Simulation summary

At the HSE06 on r²SCAN geometries level, substitutional Ge on the C site at the (4,2) single Shockley stacking fault on the (0001) plane in SiC (P6_3mc, #186) (6H stacking, Zhdanov indices ordered towards the Si face, total charge 0 e) (remark: not checked against measurements) shows a segregation energy at the site closest to the fault plane (negative = bound) of 0.005 eV and an E_seg at the most stable site near the fault, negative for binding of 0.004 eV.
According to r2SCAN meta-GGA, boron interstitial at a coherent twin boundary (CTB) lying on (112) in Nb (Im-3m, #229) (with an in-plane translation away from the ideal structure) (remark: not checked against measurements; may be too low, as whole planes slid; may not be converged with the cell's size) has a segregation energy at the lowest-energy site in the fault (negative = bound) of -0.228 eV.
At the HSE06 on r²SCAN geometries level, substitutional Y on the Ga site at the (111) intrinsic stacking fault in GaN (F-43m, #216) (defect charge of 0) (remark: not checked against measurements) shows a segregation energy at the site closest to the fault plane (negative = bound) of -0.142 eV.
According to PBEsol on rescaled r²SCAN geometries (VASP), interstitial H at the intrinsic stacking fault on (111) in Ge (Fd-3m) (charge +1) (remark: not checked against measurements) has a segregation energy at the lowest-energy site in the fault (negative = bound) of -0.067 eV.
At the HSE06 on r²SCAN geometries level, interstitial Cu at the intrinsic stacking fault on (111) in ZnSe (F-43m) (charge +1) (remark: not checked against measurements) shows a minimum segregation energy over sites in the planar fault, for the side of the polar fault on which the defect has the lower energy, negative if bound to the fault of 0.112 eV and a dopant segregation energy at the most favorable site near the fault, taken from the side of the polar fault with the lower dopant energy, negative values meaning segregation is favored of -0.005 eV.
At the r2SCAN meta-GGA level, Mo replacing W at the peak of the γ-surface path for a 1/2[1-11] displacement on (110) in W (Im-3m, #229) (remark: not checked against measurements) shows a segregation energy at the site closest to the fault plane (negative = bound) of -0.048 eV and a Δγ per 1% of sites (dilute random solution estimate) of -3.9 mJ/m².
At the RPBE on r²SCAN geometries level, Cd replacing Ir at the peak of the γ-surface path for a 1/6[11-2] displacement on (111) in Ir (Fm-3m, #225) (remark: not checked against measurements) shows a segregation energy at the site closest to the fault plane (negative = bound) of -0.314 eV.
According to RPBE on rescaled r²SCAN geometries (VASP), Ag_Al at the (111) CTB in Al (Fm-3m, #225) (remark: not checked against measurements) has a segregation energy at the site closest to the fault plane (negative = bound) of -0.003 eV and an E_seg at the most stable site near the fault, negative for binding of -0.012 eV.
According to r2SCAN meta-GGA, phosphorus on the silicon sublattice at the (0001) stacking fault in TaSi2 (P6_222, #180) (R = 1/6[2-1-10]) (remark: not checked against measurements) has a segregation energy at the site closest to the fault plane (negative = bound) of -0.125 eV, an E_seg at the most stable site near the fault, negative for binding of -0.162 eV and a Δγ per 1% of sites (dilute random solution estimate) of -7.0 mJ/m².
According to r²SCAN+rVV10 on rescaled rev-vdW-DF2 geometries, Mg in place of one Si atom 0.6 Å below the Co/Si-terminated CoSi(100) surface (remark: the same calculation in rev-vdW-DF2 missed its lab check on pure metals; the slab may have a lower magnetic state) has an energy of the impurity at this site relative to the same kind of site 4.4 Å deep (negative means more stable here) of -0.40 eV.
At the PBEsol on r²SCAN geometries level, substitutional Mn on the Rh site at the (111) intrinsic stacking fault in Rh (Fm-3m, #225) (remark: not checked against measurements; this method finds another magnetic state) shows a segregation energy at the site closest to the fault plane (negative = bound) of -0.089 eV.
At the RPBE on r²SCAN geometries level, substitutional Sn solute on the Ru site at the (0001) growth fault (I1) in Ru (P6_3/mmc, #194) (remark: not checked against measurements; the reference site may not be converged) shows a segregation energy at the site closest to the fault plane (negative = bound) of -0.504 eV.
At the HSE06 on r²SCAN geometries level, Br substituting for O at the I2 intrinsic stacking fault on (0001) in ZnO (P6_3mc, #186) (defect charge of +1) (remark: not checked against measurements) shows a dopant segregation energy at the site closest to the fault plane, taken from the side of the polar fault with the lower dopant energy, negative values meaning segregation is favored of -0.051 eV and a dopant segregation energy at the most favorable site near the fault, taken from the side of the polar fault with the lower dopant energy, negative values meaning segregation is favored of -0.051 eV.
At the HSE06 on r²SCAN geometries level, He_i at the (10-10) IDB* in InN (P6_3mc, #186) (defect charge of 0) (remark: not checked against measurements) shows a segregation energy at the lowest-energy site in the fault (negative = bound) of -0.255 eV.
According to RPBE on rescaled rev-vdW-DF2 geometries, Sb substituting for one Co atom at a depth of 0.7 Å in Si-terminated CoSi2(111) (optimized geometry has Sb off its nominal site) (remark: the same calculation in rev-vdW-DF2 missed its lab check on pure metals; the thin clean slab is slightly more stable with its upper planes slid; reference state: metastable, as a structure with a displaced host atom lies lower) has an energy of the impurity at this site relative to the same kind of site 3.8 Å deep (negative means more stable here) of -2.55 eV.
At the HSE06 on r²SCAN geometries (VASP) level, substitutional Ca on the Ga sublattice at an anti-phase boundary on (110) in GaP (F-43m, #216) (translated along the interface relative to the ideal geometry, total charge -1) (remark: not checked against measurements; the reference site may not be converged) shows a segregation energy at the site closest to the fault plane (negative = bound) of 0.464 eV and an E_seg at the most stable site near the fault, negative for binding of -0.340 eV.
According to PBEsol on r²SCAN geometries, substitutional Sc on the Ru site at the [001](110) unstable stacking fault in RuAl (Pm-3m, #221) (remark: not checked against measurements; the reference site may not be converged; the straight path's top, though a path that relaxes sideways is lower) has a segregation energy at the site closest to the fault plane (negative = bound) of -0.695 eV.
At the RPBE on r²SCAN geometries level, N in an interstitial site at the intrinsic (111) stacking fault in Cu (Fm-3m, #225) (remark: not checked against measurements) shows a segregation energy at the lowest-energy site in the fault (negative = bound) of -0.189 eV.
At the r2SCAN meta-GGA level, tin replacing aluminum at the prismatic stacking fault on the (11-20) plane in AlN (P6_3mc, #186) (fault vector 1/2[1-101], defect charge q = +1) (remark: not checked against measurements) shows a segregation energy at the site closest to the fault plane (negative = bound) of -0.079 eV.
According to PBEsol on r²SCAN geometries, substitutional Li on the Pt site at the (111) intrinsic stacking fault in Pt (Fm-3m, #225) (remark: not checked against measurements) has a segregation energy at the site closest to the fault plane (negative = bound) of 0.026 eV and an E_seg at the most stable site near the fault, negative for binding of -0.046 eV.
At the PBEsol on r²SCAN geometries level, Ge on Al's site at the superlattice intrinsic stacking fault on (111) in Al3Sc (Pm-3m) (with a shift of 1/3[-1-12]) (remark: not checked against measurements) shows a segregation energy at the site closest to the fault plane (negative = bound) of -0.047 eV.
According to PBEsol on r²SCAN geometries, Mg on Ta's site at the coherent twin boundary on (112) in Ta (Im-3m) (after sliding sideways from the ideal structure) (remark: not checked against measurements; the reference site may not be converged) has a segregation energy at the site closest to the fault plane (negative = bound) of -0.116 eV.
At the RPBE on r²SCAN geometries level, Cr replacing Ag at the peak of the γ-surface path for a 1/6[11-2] displacement on (111) in Ag (Fm-3m, #225) (remark: not checked against measurements) shows a segregation energy at the site closest to the fault plane (negative = bound) of 0.017 eV and an E_seg at the most stable site near the fault, negative for binding of 0.000 eV.
At the PBEsol on r²SCAN geometries level, Nb dopant at an Ti lattice site, cation-plane coherent TB on (111), in TiN (Fm-3m, #225) (remark: not checked against measurements) shows a segregation energy at the site closest to the fault plane (negative = bound) of -0.496 eV.